Calculated properties

We ran DFT (r2SCAN) on a substitutional Sb impurity at the Ga site in zinc-blende gallium monoarsenide (in the q = +2 charge state) and found that its average Bader charge of 4 As atoms 2.6 Å from the defect center is -0.54 e and its average Bader charge of 12 Ga atoms 4.1 Å from the defect center is 0.66 e.